Simulation summary

Task: estimate the PBEsol on r²SCAN geometries result for Mn in solid solution in CW₂ [#162] (element-rich limits at μi = μi(pure element) or where a vacancy formation energy reaches zero, other compounds neglected) (remark: not checked against measurements; this route is in doubt).
Answer: equilibrium activation energy for diffusion by the interstitial mechanism, relative to its most stable site (W-rich limit) 4.64 eV and equilibrium activation energy for diffusion by the interstitial mechanism, relative to its most stable site (C-rich limit) 4.75 eV

Task: estimate the HSE06 on r²SCAN geometries result for an O atom (bonded to 1 In, 1 Ga and 1 Zn at 1.91 to 2.16 Å) in In-Ga-Zn oxide (amorphous, 2:1:1 metal atomic ratio) (quenched sample no. 8, free of defects) (remark: such values missed their lab check; a learned potential made the glass).
Answer: ¹⁷O quadrupolar coupling constant C_Q 5.22 MHz

Q: What does TASK on r²SCAN+rVV10 geometries give for an orthorhombic (Pca2_1) Hf₀.₅Zr₀.₅O₂(001) ferroelectric capacitor with W(110) electrodes at zero bias (8 cation planes thick, ordered alloy, bcc W strained to fit the film, abrupt single-domain model, polarization counted from cubic fluorite, with 1/2 N added for each outermost cation at its top interface, at the top electrode) (remark: the same calculation in r2SCAN+rVV10 missed its lab check; includes any change in the interface's bonding)?
A: The change in electron Schottky barrier height on polarization reversal (P away from minus toward the electrode) is -0.21 eV.

Task: estimate the r²SCAN result for Ni_Ga at the As core of the 90° Shockley partial dislocation in AsGa [#216] (Burgers vector 1/6⟨112⟩, line along ⟨110⟩, glide plane (111), core structure: glide set, with the double-period reconstruction, one defect per 16.0 Å of line) (remark: not checked against measurements; includes the potential of a charged line, which depends on the cell).
Answer: core-site defect level (-1/-2) above bulk Ev 0.44 eV

Task: estimate the r²SCAN+rVV10 result for the reaction Mn(NH2)2* → Mn vacancy + Mn(NH2)2(g) at a top Mn atom (originally bonded to 5 Cl) on MnCl₂(101̄4) facet (surface unit cell of 1.58 nm²) (remark: not checked against measurements).
Answer: desorption energy (E_des) of the etch product 3.51 eV

Q: What does r²SCAN give for H_O-doped cubic SrTiO₃ (Pm-3m) at 2.08% O-site occupancy (1.0×10^21 cm^-3) (neutral dopants in a periodic supercell, undoped r2SCAN lattice parameters) (remark: not checked against measurements)?
A: The average relative lattice constant change expected on relaxing the supercell is 0.030 %, the fractional lattice constant change divided by dopant number density is 0.29 Å3 and the calculated change in Eg due only to the lattice strain from the dopants is -0.002 eV.

Q: What does r²SCAN ΔSCF on r²SCAN+rVV10 geometries give for a surface F atom (bonded to Hf, and to Al of the adsorbate; 0.5 Å below the adsorbate-free surface's top heavy atom) beside intact adsorbed AlMe2(OiPr) on fluorinated monoclinic HfO₂(1̄11) with a surface F density of 18.3 × 10¹⁴ cm⁻² (surface coverage 0.76 nm⁻²) (remark: its lab check passed, but had no case like this; the surface is metastable, as it has a lower form; a bond of the surface opens)?
A: The F 1s BE (vs. E_vac of the adsorbate-free surface, one-point calibration to experiment) is 693.01 eV.

Task: estimate the rev-vdW-DF2 result for an ordered monolayer of the carboxylic acid C13H26O2 (R-COOH → RCOO* + H*, R = dodecyl, H* on a surface anion) on bare monoclinic ZrO2(001) (3.73 molecules per nm², 1 per cell) (remark: this kind of calculation missed its lab check; includes a rearrangement of the surface).
Answer: molecular layer thickness, taken as the vertical distance from the uncoated surface's top atom to the layer's top atom, H not counted 11.3 angstrom

Q: What does HSE give for Si on C's site next to vanadium (V, which isn't a vacancy) on Si's site in 4H-SiC [P63mc] (4H polytype, charge 0, spin 1/2, on the quasi-cubic site of C and the quasi-cubic site of Si, about C1 symmetry, nucleus: V with 4 C at 1.90 to 2.40 Å and 2 Si at 2.28 to 2.61 Å, part of the defect and with the most spin) (remark: transition-metal guests' couplings missed their lab check; the orbital term is left out, and may be large)?
A: The ⁵¹V isotropic HFCC is -56.3 MHz and the dipolar ⁵¹V hyperfine coupling T (A∥ = a_iso + 2T) is -84.4 MHz.

Q: What does r²SCAN+rVV10 give for an Al atom (bonded to 3 C, and to N of the surface) of intact adsorbed AlMe3 on amorphous Si3N4 with 4.3 F and 4.3 NH per nm² (coverage 0.86 per nm²) (remark: one small patch, and a learned potential made the glass; the surface is metastable, as it has a lower form)?
A: The smallest bonded Al–C distance is 1.97 angstrom, the longest Al–C bond is 1.98 angstrom, the Al(adsorbate)-N(surface) bond distance is 2.09 angstrom and the height h above the top non-H atom of the adsorbate-free slab is 1.2 angstrom.

Task: estimate the r²SCAN result for the Ar impurity at the Mo(110)/bcc-Ta(110) coincidence-site-lattice interface (A = 0.63 nm² per solute, coincidence lattice of 9:8 surface meshes, azimuthal rotation 19.5°, Ta strained by 1.1% and 1.1%) (remark: not checked against measurements; an idealized interface, with no sites tried inside the Ta; an atom of the conductor has entered the other material).
Answer: impurity segregation energy at the cleaved Ta surface with respect to a substitutional site in the Mo bulk (negative values favour segregation) -9.65 eV

Q: What does PW6B95-D3(BJ)//ωB97X-D3(BJ) give for the gas-phase oxidative addition Rh(Me-amd)(CO)2 + H2O → RhH(Me-amd)(OH)(CO)2 (Me-amd: N,N'-dimethylacetamidinate) (remark: the same calculation in ωB97M-V missed its lab check on activation energies)?
A: The activation enthalpy ΔH‡ at 298 K for the singlet pathway from isolated reactants is 181.0 kJ/mol.

Task: estimate the PBEsol on r²SCAN+rVV10 geometries result for a free-standing (101) film of 6 cation layers cut from tetragonal (P42/nmc) Hf0.5Zr0.5O2 (indexed on a 3.6 × 3.6 × 5.2 Å cell, Hf and Zr in alternate planes, bare, doped with 1 Ce for Hf per 45 Å² cell, dopants in the second cation layer) (remark: not checked against measurements).
Answer: dopant solution energy per Ce atom, fluorite CeO₂ consumed and monoclinic HfO₂ released 0.248 eV per Ce and change in vacuum-level offset upon doping (face nearer the dopants minus far face) -0.04 eV

Task: estimate the optB88-vdW on rev-vdW-DF2 geometries result for an ordered monolayer of the phosphonic acid C7H9O3P (R-PO(OH)2 → RPO3H* + ½ H2, R = benzyl) on clean Ru(0001) (3.17 molecules/nm², 1 per cell) (remark: not checked against measurements).
Answer: reaction energy per molecule relative to the uncoated surface and gas-phase molecules (negative = favorable) -2.66 eV

Q: What does PBEsol on HSE06 geometries give for interstitial Au in alpha-Al2O3 [R-3c] (charge 0, spin 1/2, about C1 symmetry, nucleus: Al with 5 O at 1.77 to 1.99 Å, 2.41 Å from the atom with the most spin) (remark: this charge is never the stable one)?
A: The spin-up minus spin-down electron count in the atom's Voronoi cell is 0.032 electrons.

Task: estimate the rev-vdW-DF2 result for gaseous Ni(C11H25NPS)2 (C11H25NPS has SMILES CC(C)N=P([S-])(C(C)(C)C)C(C)(C)C) (of the crystal in space group P21/c, Z = 4 (primitive cell)).
Answer: total dipole moment μ_tot 2.06 D, average length of the Ni–S bonds 2.378 angstrom and average length of the Ni–N bonds 1.925 angstrom